Calculated properties

## B3 aluminum arsenide
HSE results
unit-cell parameter a: 5.682 Å
lab value: a = 5.66 Å (zincblende, 291 K)

## rhombohedral FeGa in #166, In atom occupying a Ga lattice site (In_Ga) (site 1 of 3), 1 in 13
r²SCAN results
unit-cell parameter a: 12.54 Å
unit-cell edge length c: 7.774 Å
average nearest-neighbor distance at the 12-coordinate dopant site: 2.617 Å
volume change per atom: 2.194 %

## orthorhombic Ga5As3Te3 in #25, Cd atom occupying a Ga lattice site (Cd_Ga) (next to 3 As and 1 Te), 1 in 15
r²SCAN results
unit-cell parameter a: 4.063 Å
b-axis length: 12.36 Å
unit-cell edge length c: 5.881 Å
average nearest-neighbor distance at the 4-coordinate dopant site: 2.647 Å
volume change per atom: 1.052 %

## monoclinic Sn5Ge5Si2 in #6, C atom occupying a Ge lattice site (C_Ge) (next to 2 Ge and 2 Sn), 1 in 10
r²SCAN results
unit-cell parameter a: 7.278 Å
b-axis length: 4.196 Å
unit-cell edge length c: 10.26 Å
average nearest-neighbor distance at the 4-coordinate dopant site: 2.271 Å
volume change per atom: -4.111 %

## CsBiSe2 in R-3m
HSE results
unit-cell parameter a: 4.337 Å
unit-cell edge length c: 25.12 Å

## rhombohedral Sc2MnTiO6 in #146, Cr atom occupying a Mn lattice site (Cr_Mn), 1 in 4
r²SCAN results
unit-cell parameter a: 5.235 Å
unit-cell edge length c: 14.07 Å
average nearest-neighbor distance at the 3-coordinate dopant site: 2.037 Å
volume change per atom: -0.884 %

## tetragonal Nb3MoCo2Cu2 in #99
r²SCAN results
unit-cell parameter a: 4.409 Å
unit-cell edge length c: 5.869 Å
density: 9.018 g cm⁻³
nearest-neighbor distance averaged over all atoms: 2.561 Å
average distance from Co to its 14 nearest neighbors: 2.770 Å

## A15 chromium, Ti on a lattice site (Ti_Cr) (14-fold site), 1 in 32
r²SCAN results
unit-cell parameter a: 4.526 Å
average nearest-neighbor distance at the 14-coordinate dopant site: 2.661 Å
volume change per atom: 1.135 %

## monoclinic TlHCl2 in #11, In atom occupying a Tl lattice site (In_Tl), 1 in 8
r2SCAN+rVV10 results
unit-cell parameter a: 4.771 Å
b-axis length: 4.504 Å
unit-cell edge length c: 9.260 Å
average nearest-neighbor distance at the 9-coordinate dopant site: 3.294 Å
volume change per atom: -0.483 %

## chromium phosphide, (100)-oriented slab, about 9 Å thick
GGA-PBEsol results
unit-cell parameter a: 3.009 Å
b-axis length: 10.51 Å
nearest-neighbor distance averaged over all atoms: 2.286 Å
vertical height h between the lowest and highest atoms: 7.749 Å

## trigonal SnPtSe4 in #164, Bi atom occupying a Se lattice site (Bi_Se) (site 4 of 4), 1 in 24
rVV10 results
unit-cell parameter a: 3.896 Å
unit-cell edge length c: 22.19 Å
average nearest-neighbor distance at the 3-coordinate dopant site: 3.098 Å
volume change per atom: 0.424 %

## orthorhombic KGa3 in #22, Ge atom occupying a Ga lattice site (Ge_Ga) (6-fold site), 1 in 18
r²SCAN results
unit-cell parameter a: 8.743 Å
b-axis length: 8.874 Å
unit-cell edge length c: 14.76 Å
average nearest-neighbor distance at the 6-coordinate dopant site: 2.711 Å
volume change per atom: 0.068 %

## CsPdCl3 in Ibam
HSE results
unit-cell parameter a: 10.64 Å
b-axis length: 13.98 Å
unit-cell edge length c: 9.058 Å
density: 3.410 g cm⁻³
nearest-neighbor distance averaged over all atoms: 2.557 Å
minimum interatomic distance: 2.279 Å

## tetragonal CaIrFeGe2 in #119, Zn atom occupying a Fe lattice site (Zn_Fe), 1 in 5
r²SCAN results
unit-cell parameter a: 4.072 Å
unit-cell edge length c: 10.67 Å
average nearest-neighbor distance at the 4-coordinate dopant site: 2.490 Å
volume change per atom: 0.617 %

## alpha-sodium metavanadate in #15, Cd atom occupying a Na lattice site (Cd_Na) (site 2 of 2), 1 in 8
r²SCAN results
unit-cell parameter a: 10.55 Å
b-axis length: 9.540 Å
unit-cell edge length c: 5.881 Å
average nearest-neighbor distance at the 6-coordinate dopant site: 2.478 Å
volume change per atom: 0.635 %

## Tl2TiCl2Br4 in C2/m
HSE results
unit-cell parameter a: 12.46 Å
b-axis length: 7.456 Å
unit-cell edge length c: 7.570 Å
density: 5.028 g cm⁻³
nearest-neighbor distance averaged over all atoms: 2.638 Å
∠(a, c) of the conventional cell: 127.3 degrees